Relaxed structures from a DFT study of these cases:
- MoCl5 adsorbed on a full inhibitor layer of ethanethiol (bound by EtSH → C2H5S* + ½ H2; 5.0 per nm²) on bare TiN(100)
- the reaction [C2H5S]* + MoCl5 → Cl* + [C2H5S]MoCl4* at a full inhibitor layer of ethanethiol (bound by EtSH → C2H5S* + ½ H2; 5.0 per nm²) on bare TiN(100)
- MoCl5 adsorbed on a full inhibitor layer of ethanethiol (bound by EtSH → C2H5S* + ½ H2; 5.0 per nm²), less one molecule per cell, on bare TiN(100)
- the reaction MoCl5 → MoCl4* + Cl* at a full inhibitor layer of ethanethiol (bound by EtSH → C2H5S* + ½ H2; 5.0 per nm²), less one molecule per cell, on bare TiN(100)

They can include metastable forms and reference structures, such as a clean host or a free molecule. Learned potentials proposed many of the starting structures, and made any amorphous part.

A slab (C18Cl5H45MoN80S9Ti80, net moment 2.4 μB), relaxed in r2SCAN+rVV10 with the first 80 atoms held:
238
Lattice="13.3585 0 0 0 13.3585 0 0 0 27.5" pbc="T T F"
N 0 0 6
N 6.679 0 6
Ti 4.676 0.668 6
Ti 11.355 0.668 6
N 2.672 1.336 6
N 9.351 1.336 6
Ti 0.668 2.004 6
Ti 7.347 2.004 6
N 5.343 2.672 6
N 12.023 2.672 6
Ti 3.34 3.34 6
Ti 10.019 3.34 6
N 1.336 4.008 6
N 8.015 4.008 6
Ti 6.011 4.676 6
Ti 12.691 4.676 6
N 4.008 5.343 6
N 10.687 5.343 6
Ti 2.004 6.011 6
Ti 8.683 6.011 6
N 0 6.679 6
N 6.679 6.679 6
Ti 4.676 7.347 6
Ti 11.355 7.347 6
N 2.672 8.015 6
N 9.351 8.015 6
Ti 0.668 8.683 6
Ti 7.347 8.683 6
N 5.343 9.351 6
N 12.023 9.351 6
Ti 3.34 10.019 6
Ti 10.019 10.019 6
N 1.336 10.687 6
N 8.015 10.687 6
Ti 6.011 11.355 6
Ti 12.691 11.355 6
N 4.008 12.023 6
N 10.687 12.023 6
Ti 2.004 12.691 6
Ti 8.683 12.691 6
Ti 0 0 8.112
Ti 6.679 0 8.112
N 4.676 0.668 8.112
N 11.355 0.668 8.112
Ti 2.672 1.336 8.112
Ti 9.351 1.336 8.112
N 0.668 2.004 8.112
N 7.347 2.004 8.112
Ti 5.343 2.672 8.112
Ti 12.023 2.672 8.112
N 3.34 3.34 8.112
N 10.019 3.34 8.112
Ti 1.336 4.008 8.112
Ti 8.015 4.008 8.112
N 6.011 4.676 8.112
N 12.691 4.676 8.112
Ti 4.008 5.343 8.112
Ti 10.687 5.343 8.112
N 2.004 6.011 8.112
N 8.683 6.011 8.112
Ti 0 6.679 8.112
Ti 6.679 6.679 8.112
N 4.676 7.347 8.112
N 11.355 7.347 8.112
Ti 2.672 8.015 8.112
Ti 9.351 8.015 8.112
N 0.668 8.683 8.112
N 7.347 8.683 8.112
Ti 5.343 9.351 8.112
Ti 12.023 9.351 8.112
N 3.34 10.019 8.112
N 10.019 10.019 8.112
Ti 1.336 10.687 8.112
Ti 8.015 10.687 8.112
N 6.011 11.355 8.112
N 12.691 11.355 8.112
Ti 4.008 12.023 8.112
Ti 10.687 12.023 8.112
N 2.004 12.691 8.112
N 8.683 12.691 8.112
Ti 11.359 0.634 10.232
Ti 4.659 0.676 10.228
Ti 0.698 2.022 10.239
Ti 7.364 2.004 10.22
Ti 3.341 3.325 10.231
Ti 6.031 4.679 10.225
Ti 12.685 4.684 10.228
N 4.008 5.343 10.244
Ti 1.988 6.005 10.216
Ti 8.667 5.988 10.246
Ti 11.353 7.323 10.247
Ti 4.667 7.358 10.225
N 2.664 8.014 10.25
Ti 0.665 8.681 10.219
Ti 7.349 8.684 10.221
Ti 3.343 10.015 10.225
Ti 10.015 10.057 10.224
N 8.006 10.684 10.237
Ti 6.012 11.344 10.224
Ti 12.662 11.369 10.23
N 4.011 12.022 10.246
Ti 2.019 12.716 10.226
Ti 8.718 12.659 10.23
N 0.014 0.008 10.257
N 2.677 1.342 10.257
N 9.365 1.327 10.263
N 5.353 2.672 10.272
N 12.024 2.667 10.252
Ti 10.008 3.359 10.256
N 1.337 4.009 10.251
N 8.013 3.998 10.282
N 10.678 5.342 10.264
N 6.677 6.684 10.253
N 13.355 6.683 10.267
N 9.353 8.014 10.252
N 5.343 9.347 10.25
N 12.014 9.35 10.259
N 1.331 10.694 10.252
N 10.694 12.023 10.276
N 6.684 13.353 10.25
N 7.397 1.936 12.243
Ti 12.035 2.685 12.241
Ti 4.012 5.345 12.231
Ti 9.347 8.003 12.241
N 9.968 10.033 12.24
Ti 6.662 13.348 12.239
N 4.705 0.671 12.33
N 11.431 0.669 12.266
N 3.379 3.354 12.325
N 5.986 4.72 12.266
N 12.675 4.668 12.285
N 2.022 6.002 12.257
Ti 0.009 6.685 12.304
N 4.631 7.354 12.321
N 0.629 8.716 12.293
N 7.367 8.696 12.273
Ti 5.33 9.341 12.269
N 3.336 9.999 12.292
Ti 1.351 10.68 12.251
N 5.991 11.36 12.315
N 12.705 11.38 12.27
N 8.673 12.646 12.275
N 2.021 12.7 12.277
Ti 9.382 1.296 12.381
Ti 2.703 1.369 12.382
N 0.673 2.033 12.354
Ti 5.375 2.666 12.425
N 10.014 3.31 12.397
Ti 7.974 3.978 12.376
N 8.642 6.019 12.356
N 11.351 7.353 12.36
Ti 12.02 9.367 12.385
Ti 3.985 12.026 12.377
Ti 0.038 13.355 12.377
Ti 1.329 4.032 12.494
Ti 10.678 5.343 12.529
Ti 6.668 6.697 12.476
Ti 2.641 8.011 12.467
Ti 7.988 10.683 12.507
Ti 10.71 12.002 12.732
S 11.163 10.099 14.546
S 9.846 0.236 14.574
S 6.606 2.871 14.555
S 1.349 4.597 14.748
S 6.192 7.178 14.737
S 1.79 8.047 14.703
H 5.388 10.232 14.7
H 7.41 13.065 14.743
Cl 2.919 1.585 14.827
H 11.519 1.953 14.828
S 7.858 10.691 14.844
S 3.63 11.792 14.79
Cl 0.235 13.025 14.776
S 10.623 5.304 14.86
H 3.802 9.448 14.922
H 11.663 7.474 14.97
H 8.486 7.655 15.309
C 4.454 10.244 15.278
H 6.007 12.172 15.35
H 12.577 3.728 15.352
C 7.093 12.253 15.411
C 10.935 1.34 15.527
H 5.547 4.834 15.474
H 0.51 2.529 15.641
H 8.069 5.972 15.605
H 12.724 6.202 15.573
C 11.701 6.585 15.601
H 3.061 6.274 15.716
C 7.716 6.997 15.727
H 13.212 10.73 15.658
C 0.225 3.575 15.753
C 5.668 3.803 15.817
H 9.335 2.756 15.912
H 4.682 3.337 15.876
C 2.836 7.299 16.009
C 12.292 10.244 15.963
H 11.648 0.733 16.084
H 3.778 7.84 16.055
H 12.552 9.22 16.24
Mo 2.316 13.069 16.373
C 10.094 2.194 16.456
C 4.794 10.098 16.746
H 5.515 9.285 16.841
H 11.355 12.002 16.799
C 7.534 12.582 16.825
H 8.619 12.661 16.881
H 10.737 2.909 16.974
C 11.265 6.908 17.02
H 10.345 7.494 17.021
H 7.086 0.171 17.131
H 7.375 4.176 17.107
H 5.238 11.006 17.15
C 11.602 10.981 17.096
H 9.597 1.571 17.201
C 6.377 3.737 17.159
C 0.285 4.008 17.207
C 7.467 7.329 17.188
H 13.348 5.05 17.323
H 1.176 6.779 17.288
C 2.107 7.344 17.338
H 7.355 8.404 17.333
H 3.914 9.869 17.339
H 10.675 10.481 17.384
H 6.471 2.704 17.496
H 12.038 7.492 17.528
Cl 1.724 11.111 17.512
H 7.208 11.81 17.524
H 1.292 3.883 17.608
H 11.096 6 17.601
H 6.568 6.832 17.556
H 1.875 8.37 17.625
Cl 4.145 0.254 17.68
Cl 0.836 0.894 17.743
H 12.975 3.39 17.806
H 8.308 6.99 17.797
H 5.799 4.283 17.909
H 12.267 11.033 17.959
H 2.73 6.897 18.118

A slab (C18Cl5H45MoN80S9Ti80, net moment 1.6 μB), relaxed in r2SCAN+rVV10 with the first 80 atoms held:
238
Lattice="13.3585 0 0 0 13.3585 0 0 0 27.5" pbc="T T F"
N 0 0 6
N 6.679 0 6
Ti 4.676 0.668 6
Ti 11.355 0.668 6
N 2.672 1.336 6
N 9.351 1.336 6
Ti 0.668 2.004 6
Ti 7.347 2.004 6
N 5.343 2.672 6
N 12.023 2.672 6
Ti 3.34 3.34 6
Ti 10.019 3.34 6
N 1.336 4.008 6
N 8.015 4.008 6
Ti 6.011 4.676 6
Ti 12.691 4.676 6
N 4.008 5.343 6
N 10.687 5.343 6
Ti 2.004 6.011 6
Ti 8.683 6.011 6
N 0 6.679 6
N 6.679 6.679 6
Ti 4.676 7.347 6
Ti 11.355 7.347 6
N 2.672 8.015 6
N 9.351 8.015 6
Ti 0.668 8.683 6
Ti 7.347 8.683 6
N 5.343 9.351 6
N 12.023 9.351 6
Ti 3.34 10.019 6
Ti 10.019 10.019 6
N 1.336 10.687 6
N 8.015 10.687 6
Ti 6.011 11.355 6
Ti 12.691 11.355 6
N 4.008 12.023 6
N 10.687 12.023 6
Ti 2.004 12.691 6
Ti 8.683 12.691 6
Ti 0 0 8.112
Ti 6.679 0 8.112
N 4.676 0.668 8.112
N 11.355 0.668 8.112
Ti 2.672 1.336 8.112
Ti 9.351 1.336 8.112
N 0.668 2.004 8.112
N 7.347 2.004 8.112
Ti 5.343 2.672 8.112
Ti 12.023 2.672 8.112
N 3.34 3.34 8.112
N 10.019 3.34 8.112
Ti 1.336 4.008 8.112
Ti 8.015 4.008 8.112
N 6.011 4.676 8.112
N 12.691 4.676 8.112
Ti 4.008 5.343 8.112
Ti 10.687 5.343 8.112
N 2.004 6.011 8.112
N 8.683 6.011 8.112
Ti 0 6.679 8.112
Ti 6.679 6.679 8.112
N 4.676 7.347 8.112
N 11.355 7.347 8.112
Ti 2.672 8.015 8.112
Ti 9.351 8.015 8.112
N 0.668 8.683 8.112
N 7.347 8.683 8.112
Ti 5.343 9.351 8.112
Ti 12.023 9.351 8.112
N 3.34 10.019 8.112
N 10.019 10.019 8.112
Ti 1.336 10.687 8.112
Ti 8.015 10.687 8.112
N 6.011 11.355 8.112
N 12.691 11.355 8.112
Ti 4.008 12.023 8.112
Ti 10.687 12.023 8.112
N 2.004 12.691 8.112
N 8.683 12.691 8.112
N 0.002 0.007 10.233
Ti 11.324 0.639 10.213
Ti 4.682 0.684 10.224
N 2.673 1.339 10.236
Ti 7.349 2 10.244
Ti 0.678 2.051 10.205
N 12.023 2.674 10.249
Ti 3.354 3.337 10.224
Ti 10.033 3.358 10.241
N 1.34 4.009 10.245
Ti 6.027 4.665 10.227
Ti 12.697 4.703 10.23
N 4.011 5.339 10.244
Ti 1.986 5.992 10.226
Ti 8.677 6.006 10.24
Ti 4.681 7.333 10.23
Ti 0.666 8.705 10.233
Ti 7.354 8.676 10.221
N 5.342 9.341 10.249
Ti 3.334 10.004 10.215
Ti 10.011 10.057 10.235
N 8 10.684 10.249
Ti 12.664 11.345 10.234
Ti 6.003 11.354 10.225
Ti 2.024 12.677 10.197
Ti 8.701 12.664 10.236
N 9.35 1.332 10.267
N 5.352 2.669 10.258
N 8.026 4.001 10.252
N 10.691 5.351 10.265
N 0.006 6.698 10.281
N 6.681 6.676 10.253
Ti 11.362 7.34 10.268
N 2.667 8.004 10.256
N 9.358 8.018 10.258
N 12.011 9.354 10.274
N 1.335 10.694 10.273
N 4.009 12.02 10.258
N 10.687 12.023 10.271
N 6.685 13.355 10.251
Ti 13.352 0.008 12.199
Ti 2.68 1.348 12.233
Ti 4.006 5.323 12.241
N 1.979 12.748 12.238
Ti 6.648 0.003 12.265
N 4.668 0.659 12.348
N 11.418 0.671 12.255
N 0.674 1.984 12.293
N 7.368 1.985 12.341
Ti 12.04 2.696 12.254
N 3.346 3.334 12.329
N 10.023 3.309 12.347
Ti 8.032 4.002 12.27
N 6.025 4.678 12.3
N 12.719 4.695 12.303
N 2.029 5.953 12.26
N 8.677 6.019 12.335
Ti 0.038 6.705 12.349
N 4.649 7.33 12.35
Ti 9.347 7.995 12.26
N 7.354 8.687 12.285
N 0.634 8.754 12.29
Ti 5.332 9.326 12.258
N 3.356 9.953 12.264
N 9.954 10.032 12.262
N 5.962 11.359 12.299
N 12.723 11.414 12.314
N 8.667 12.658 12.283
Ti 9.389 1.299 12.375
N 11.357 7.359 12.413
Ti 2.654 8.012 12.398
Ti 12.027 9.401 12.395
Ti 1.403 10.71 12.363
Ti 3.987 12.02 12.379
Ti 5.368 2.673 12.505
Ti 1.319 3.998 12.503
Ti 10.711 5.337 12.506
Ti 6.657 6.688 12.49
Ti 7.966 10.685 12.476
Ti 10.666 12.015 12.73
S 2.846 11.646 14.545
H 7.356 13.247 14.522
S 9.952 0.267 14.619
H 2.844 2.186 14.597
H 7.364 4.329 14.559
S 1.615 7.739 14.584
S 11.171 10.306 14.562
H 5.77 12.404 14.65
H 11.613 2.036 14.701
H 8.534 8.321 14.684
S 5.511 2.818 14.848
S 1.032 3.78 14.815
S 10.704 4.848 14.807
S 6.504 7.042 14.815
H 3.775 9.462 14.848
S 7.624 10.865 14.82
H 7.914 2.64 14.88
H 2.941 5.79 15.09
H 8.852 6.602 15.076
C 6.785 12.467 15.061
H 12.28 0.469 15.22
C 7.206 3.422 15.173
C 11.417 1.137 15.299
H 1.358 1.44 15.256
C 2.013 2.315 15.309
H 12.654 6.152 15.318
C 8.214 7.461 15.302
H 13.34 11.093 15.301
H 11.185 7.118 15.474
C 3.795 10.376 15.453
H 4.834 10.707 15.512
C 2.741 6.731 15.616
C 11.631 6.146 15.706
H 3.68 7.285 15.692
C 12.397 10.84 15.795
H 11.992 11.749 16.242
H 13.003 8.857 16.411
C 6.726 12.869 16.525
H 6.202 0.465 16.617
C 7.399 3.805 16.629
C 11.184 1.552 16.737
C 2.579 2.487 16.706
H 3.235 3.356 16.748
H 10.326 2.223 16.81
H 8.417 4.174 16.775
C 8.308 7.846 16.766
H 2.189 9.788 16.774
C 3.224 10.124 16.835
H 6.697 4.588 16.915
H 1.242 5.86 16.91
C 12.593 9.767 16.853
H 7.731 12.972 16.935
H 3.162 1.604 16.977
C 2.151 6.458 16.988
H 9.331 8.145 17.006
H 7.648 8.684 16.992
H 12.064 2.074 17.118
H 6.187 12.121 17.11
C 11.628 5.866 17.197
H 7.245 2.942 17.279
H 3.809 9.352 17.343
H 11.647 9.528 17.342
H 11.009 0.686 17.378
H 1.777 2.604 17.436
H 12.11 4.912 17.416
H 8.035 7.003 17.403
H 3.246 11.025 17.447
Cl 0.901 13.012 17.438
H 1.917 7.389 17.509
H 10.61 5.832 17.59
H 2.867 5.901 17.596
H 13.286 10.125 17.618
H 12.169 6.656 17.725
Cl 0.129 2.051 19.53
Mo 0.735 13.132 19.702
Cl 1.37 10.866 19.834
Cl 12.106 12.659 20.629
Cl 2.546 0.356 20.893

A slab (C18Cl5H45MoN80S9Ti80, net moment 2.4 μB), relaxed in r2SCAN+rVV10 with the first 80 atoms held:
238
Lattice="13.3585 0 0 0 13.3585 0 0 0 27.5" pbc="T T F"
N 0 0 6
N 6.679 0 6
Ti 4.676 0.668 6
Ti 11.355 0.668 6
N 2.672 1.336 6
N 9.351 1.336 6
Ti 0.668 2.004 6
Ti 7.347 2.004 6
N 5.343 2.672 6
N 12.023 2.672 6
Ti 3.34 3.34 6
Ti 10.019 3.34 6
N 1.336 4.008 6
N 8.015 4.008 6
Ti 6.011 4.676 6
Ti 12.691 4.676 6
N 4.008 5.343 6
N 10.687 5.343 6
Ti 2.004 6.011 6
Ti 8.683 6.011 6
N 0 6.679 6
N 6.679 6.679 6
Ti 4.676 7.347 6
Ti 11.355 7.347 6
N 2.672 8.015 6
N 9.351 8.015 6
Ti 0.668 8.683 6
Ti 7.347 8.683 6
N 5.343 9.351 6
N 12.023 9.351 6
Ti 3.34 10.019 6
Ti 10.019 10.019 6
N 1.336 10.687 6
N 8.015 10.687 6
Ti 6.011 11.355 6
Ti 12.691 11.355 6
N 4.008 12.023 6
N 10.687 12.023 6
Ti 2.004 12.691 6
Ti 8.683 12.691 6
Ti 0 0 8.112
Ti 6.679 0 8.112
N 4.676 0.668 8.112
N 11.355 0.668 8.112
Ti 2.672 1.336 8.112
Ti 9.351 1.336 8.112
N 0.668 2.004 8.112
N 7.347 2.004 8.112
Ti 5.343 2.672 8.112
Ti 12.023 2.672 8.112
N 3.34 3.34 8.112
N 10.019 3.34 8.112
Ti 1.336 4.008 8.112
Ti 8.015 4.008 8.112
N 6.011 4.676 8.112
N 12.691 4.676 8.112
Ti 4.008 5.343 8.112
Ti 10.687 5.343 8.112
N 2.004 6.011 8.112
N 8.683 6.011 8.112
Ti 0 6.679 8.112
Ti 6.679 6.679 8.112
N 4.676 7.347 8.112
N 11.355 7.347 8.112
Ti 2.672 8.015 8.112
Ti 9.351 8.015 8.112
N 0.668 8.683 8.112
N 7.347 8.683 8.112
Ti 5.343 9.351 8.112
Ti 12.023 9.351 8.112
N 3.34 10.019 8.112
N 10.019 10.019 8.112
Ti 1.336 10.687 8.112
Ti 8.015 10.687 8.112
N 6.011 11.355 8.112
N 12.691 11.355 8.112
Ti 4.008 12.023 8.112
Ti 10.687 12.023 8.112
N 2.004 12.691 8.112
N 8.683 12.691 8.112
Ti 11.354 0.63 10.225
Ti 4.666 0.689 10.234
Ti 0.694 2.023 10.237
Ti 7.345 2.004 10.238
N 12.028 2.662 10.249
Ti 3.35 3.318 10.234
Ti 10.024 3.353 10.239
Ti 6.022 4.671 10.23
Ti 12.69 4.683 10.22
Ti 1.997 5.999 10.221
Ti 8.672 6.008 10.239
Ti 11.349 7.33 10.249
Ti 4.668 7.35 10.237
Ti 0.668 8.683 10.228
Ti 7.346 8.682 10.227
N 5.341 9.35 10.248
Ti 3.337 10.008 10.227
Ti 10.011 10.056 10.225
N 8.003 10.688 10.244
Ti 6.01 11.356 10.234
Ti 12.654 11.358 10.223
N 4.011 12.023 10.248
Ti 2.025 12.708 10.221
Ti 8.713 12.672 10.226
N 0.012 0.003 10.256
N 6.683 0 10.253
N 2.675 1.339 10.26
N 9.357 1.332 10.262
N 5.353 2.673 10.259
N 1.341 4.005 10.251
N 8.02 4.003 10.25
N 4.009 5.34 10.251
N 10.683 5.345 10.255
N -0.001 6.684 10.262
N 6.675 6.682 10.257
N 2.666 8.011 10.252
N 9.351 8.02 10.256
N 12.012 9.346 10.259
N 1.328 10.692 10.26
N 10.686 12.024 10.256
Ti 12.037 2.683 12.244
Ti 4.008 5.334 12.248
N 9.967 10.048 12.244
N 12.664 11.369 12.238
Ti 6.657 0.008 12.263
N 4.697 0.671 12.332
N 11.431 0.657 12.259
N 7.376 1.989 12.333
N 3.36 3.344 12.311
Ti 8.029 4.007 12.272
N 6.022 4.687 12.302
N 12.684 4.669 12.255
N 2.02 5.998 12.261
N 8.671 6.024 12.331
Ti 0.007 6.678 12.293
Ti 9.341 7.998 12.261
N 0.627 8.714 12.315
N 7.353 8.703 12.291
Ti 5.327 9.344 12.264
N 3.331 10.004 12.296
Ti 1.343 10.686 12.271
N 5.991 11.362 12.312
N 2.031 12.697 12.258
N 8.687 12.674 12.258
Ti 0.022 13.341 12.337
Ti 9.384 1.29 12.373
Ti 2.69 1.352 12.388
N 0.664 2.019 12.36
N 10.024 3.31 12.357
N 4.642 7.343 12.357
N 11.351 7.343 12.376
Ti 12.014 9.368 12.392
Ti 3.984 12.02 12.373
Ti 5.372 2.681 12.535
Ti 1.327 4.018 12.502
Ti 10.696 5.337 12.492
Ti 6.656 6.695 12.485
Ti 2.643 8.011 12.483
Ti 7.996 10.704 12.472
Ti 10.696 12.003 12.776
H 7.449 13.348 14.417
H 7.402 4.41 14.496
S 9.958 0.321 14.604
H 8.548 8.351 14.62
S 11.128 10.048 14.567
H 5.484 10.212 14.649
H 11.355 2.295 14.726
S 1.326 4.638 14.732
S 1.918 8.038 14.738
Cl 0.339 12.498 14.691
Cl 2.715 1.469 14.828
S 10.696 5.002 14.823
S 6.532 7.063 14.814
S 7.945 11.024 14.823
S 3.739 11.789 14.819
H 7.996 2.745 14.876
S 5.588 2.852 14.865
H 5.985 12.442 14.914
H 3.892 9.447 14.969
C 7.264 3.518 15.138
H 8.876 6.656 15.094
C 7.05 12.586 15.115
C 8.235 7.521 15.278
C 4.578 10.235 15.274
H 12.149 0.867 15.444
C 11.211 1.411 15.363
H 12.589 6.397 15.364
H 11.08 7.315 15.368
H 3.165 6.174 15.588
H 0.534 2.554 15.659
C 11.544 6.379 15.687
H 4.062 7.673 15.802
H 12.775 3.9 15.923
C 3.078 7.216 15.897
H 13.173 10.278 15.861
C 0.465 3.598 15.956
C 12.131 10.075 16.089
Mo 2.241 12.901 16.364
H 12.076 9.049 16.464
C 7.249 13.128 16.52
H 6.672 0.691 16.628
C 7.441 3.968 16.579
C 10.726 1.853 16.733
H 9.774 2.38 16.668
H 8.443 4.384 16.714
C 8.336 7.988 16.718
C 4.994 10.105 16.722
H 11.644 12.081 16.716
H 8.302 13.33 16.71
H 6.706 4.733 16.827
H 5.478 9.134 16.85
H 9.366 8.281 16.939
H 7.701 8.855 16.894
H 5.704 10.879 17.002
C 11.555 11.059 17.088
H 11.462 2.523 17.182
C 11.452 6.193 17.192
H 7.312 3.127 17.262
C 1.081 3.827 17.324
C 2.554 7.32 17.316
H 10.501 10.854 17.283
H 6.887 12.425 17.269
H 10.612 0.992 17.393
H 2.106 3.454 17.355
H 1.535 6.935 17.382
H 8.047 7.191 17.405
H 4.137 10.165 17.388
H 11.932 5.266 17.507
H 10.414 6.165 17.526
Cl 1.759 10.901 17.482
Cl 0.552 0.598 17.594
H 1.091 4.888 17.575
H 11.954 7.019 17.705
H 2.541 8.355 17.658
Cl 3.917 0.208 17.793
H 3.187 6.734 17.988
H 12.115 11 18.023
H 0.511 3.293 18.084

A slab (C18Cl5H45MoN80S9Ti80, net moment 1.7 μB), relaxed in r2SCAN+rVV10 with the first 80 atoms held:
238
Lattice="13.3585 0 0 0 13.3585 0 0 0 27.5" pbc="T T F"
N 0 0 6
N 6.679 0 6
Ti 4.676 0.668 6
Ti 11.355 0.668 6
N 2.672 1.336 6
N 9.351 1.336 6
Ti 0.668 2.004 6
Ti 7.347 2.004 6
N 5.343 2.672 6
N 12.023 2.672 6
Ti 3.34 3.34 6
Ti 10.019 3.34 6
N 1.336 4.008 6
N 8.015 4.008 6
Ti 6.011 4.676 6
Ti 12.691 4.676 6
N 4.008 5.343 6
N 10.687 5.343 6
Ti 2.004 6.011 6
Ti 8.683 6.011 6
N 0 6.679 6
N 6.679 6.679 6
Ti 4.676 7.347 6
Ti 11.355 7.347 6
N 2.672 8.015 6
N 9.351 8.015 6
Ti 0.668 8.683 6
Ti 7.347 8.683 6
N 5.343 9.351 6
N 12.023 9.351 6
Ti 3.34 10.019 6
Ti 10.019 10.019 6
N 1.336 10.687 6
N 8.015 10.687 6
Ti 6.011 11.355 6
Ti 12.691 11.355 6
N 4.008 12.023 6
N 10.687 12.023 6
Ti 2.004 12.691 6
Ti 8.683 12.691 6
Ti 0 0 8.112
Ti 6.679 0 8.112
N 4.676 0.668 8.112
N 11.355 0.668 8.112
Ti 2.672 1.336 8.112
Ti 9.351 1.336 8.112
N 0.668 2.004 8.112
N 7.347 2.004 8.112
Ti 5.343 2.672 8.112
Ti 12.023 2.672 8.112
N 3.34 3.34 8.112
N 10.019 3.34 8.112
Ti 1.336 4.008 8.112
Ti 8.015 4.008 8.112
N 6.011 4.676 8.112
N 12.691 4.676 8.112
Ti 4.008 5.343 8.112
Ti 10.687 5.343 8.112
N 2.004 6.011 8.112
N 8.683 6.011 8.112
Ti 0 6.679 8.112
Ti 6.679 6.679 8.112
N 4.676 7.347 8.112
N 11.355 7.347 8.112
Ti 2.672 8.015 8.112
Ti 9.351 8.015 8.112
N 0.668 8.683 8.112
N 7.347 8.683 8.112
Ti 5.343 9.351 8.112
Ti 12.023 9.351 8.112
N 3.34 10.019 8.112
N 10.019 10.019 8.112
Ti 1.336 10.687 8.112
Ti 8.015 10.687 8.112
N 6.011 11.355 8.112
N 12.691 11.355 8.112
Ti 4.008 12.023 8.112
Ti 10.687 12.023 8.112
N 2.004 12.691 8.112
N 8.683 12.691 8.112
N 0.005 0.013 10.243
Ti 4.67 0.661 10.205
Ti 11.335 0.672 10.243
Ti 0.678 2.037 10.227
Ti 7.361 1.982 10.235
Ti 10.052 3.33 10.248
Ti 3.343 3.354 10.233
N 8.022 3.993 10.242
Ti 5.996 4.653 10.213
Ti 12.68 4.707 10.235
Ti 2.008 6 10.237
Ti 8.676 6.011 10.217
Ti 4.661 7.343 10.217
Ti 0.661 8.715 10.223
Ti 7.37 8.666 10.22
Ti 3.332 10.007 10.212
Ti 10.009 10.032 10.246
Ti 6.006 11.345 10.218
Ti 12.663 11.363 10.234
N 4.011 12.01 10.249
Ti 8.72 12.647 10.237
Ti 2.032 12.698 10.207
N 6.691 13.341 10.243
N 2.683 1.349 10.264
N 9.354 1.324 10.266
N 5.346 2.654 10.256
N 12.037 2.682 10.285
N 1.331 4.018 10.271
N 4.011 5.343 10.269
N 10.682 5.358 10.274
N 0.007 6.703 10.28
N 6.665 6.665 10.259
Ti 11.359 7.377 10.254
N 2.658 8.011 10.26
N 9.357 8.008 10.293
N 5.348 9.341 10.251
N 12.014 9.373 10.268
N 1.338 10.707 10.268
N 8.005 10.672 10.258
N 10.693 12.028 10.284
Ti 0.015 0.016 12.216
N 4.703 0.586 12.237
Ti 8.017 3.968 12.233
N 8.6 5.975 12.238
N 0.64 8.785 12.249
Ti 6.67 13.329 12.232
N 11.419 0.684 12.323
Ti 2.725 1.36 12.348
N 0.725 1.964 12.275
N 3.317 3.391 12.296
N 6.039 4.583 12.255
N 12.66 4.768 12.279
N 2.037 5.958 12.299
N 4.632 7.392 12.253
N 11.415 7.417 12.317
N 7.334 8.609 12.275
Ti 5.341 9.355 12.263
N 3.361 9.956 12.262
N 9.968 10.011 12.266
N 5.981 11.361 12.32
N 12.739 11.424 12.3
N 8.653 12.614 12.294
N 1.996 12.755 12.25
Ti 9.367 1.332 12.381
N 7.345 1.977 12.387
Ti 5.348 2.651 12.372
Ti 12.062 2.724 12.397
N 10.035 3.339 12.412
Ti 1.32 4.016 12.395
Ti 4.038 5.349 12.381
Ti 10.672 5.367 12.393
Ti 0.022 6.739 12.377
Ti 6.64 6.66 12.371
Ti 9.349 7.947 12.438
Ti 2.645 8.006 12.378
Ti 12.004 9.433 12.391
Ti 1.401 10.715 12.356
Ti 3.99 12.013 12.368
Ti 7.992 10.631 12.458
Ti 10.648 12.053 12.709
S 4.232 2.175 14.536
S 13.349 3.588 14.542
S 5.353 6.237 14.503
S 9.777 6.373 14.505
S 1.313 7.707 14.512
S 2.805 11.606 14.531
S 9.582 0.257 14.582
S 11.193 10.461 14.567
H 5.236 0.004 14.732
S 7.516 9.835 14.685
H 3.849 9.459 14.818
H 11.563 1.54 14.943
H 1.327 1.63 15.027
H 6.971 4.51 14.979
H 9.654 3.181 15.131
H 0.057 11.276 15.069
H 11.758 7.546 15.192
H 2.155 5.58 15.254
C 5.21 0.889 15.386
H 6.233 1.266 15.485
C 3.762 10.352 15.45
C 10.685 1.318 15.559
C 0.734 2.324 15.635
C 6.209 5.031 15.573
H 4.769 10.756 15.579
C 2.056 6.564 15.722
C 11.105 6.812 15.671
C 12.505 11.109 15.653
H 11.683 5.898 15.827
H 7.099 11.951 15.771
H 5.474 4.287 15.884
H 3.062 6.937 15.919
C 9.988 2.596 15.992
C 7.693 11.067 16.022
H 8.738 11.379 16.043
H 12.158 12.076 16.027
H 13.277 1.767 16.097
H 2.389 3.561 16.301
H 11.01 0.751 16.432
H 7.523 6.522 16.43
H 13.04 9.16 16.401
H 3.599 0.162 16.63
H 9.127 2.369 16.624
H 10.679 3.206 16.577
H 2.137 9.574 16.633
C 4.623 0.522 16.738
C 1.575 2.969 16.721
C 6.84 5.739 16.761
H 0.257 6.052 16.818
H 9.954 8.252 16.797
C 3.13 9.997 16.782
C 12.744 10.135 16.79
C 1.237 6.493 16.999
C 10.531 7.342 16.973
H 5.218 13.092 17.206
H 3.746 9.254 17.297
H 6.232 10.144 17.343
H 4.617 1.383 17.408
H 2.005 2.189 17.352
H 0.951 3.598 17.354
H 7.402 5.024 17.367
H 6.073 6.193 17.39
H 9.883 6.603 17.445
H 1.097 7.484 17.435
H 11.846 10.019 17.397
H 0.175 10.507 17.443
C 7.273 10.473 17.356
H 3.035 10.871 17.427
H 7.894 9.612 17.609
H 1.753 5.873 17.735
H 11.338 7.579 17.669
H 7.392 11.216 18.147
Cl 1.014 13.036 18.224
Cl 10.521 12.471 18.568
Cl 12.112 1.978 18.704
Mo 12.492 13.118 19.511
Cl 12.886 10.928 20.25
Cl 12.561 0.544 21.606
